DFT results

perovskite SrTiO3 with 1 Hf for Ti in 4 formula units, stress-free by LDA (remark: not checked against measurements) -> energy relative to 0.75 perovskite SrTiO3 + 0.25 perovskite SrHfO3 59.2 meV per formula unit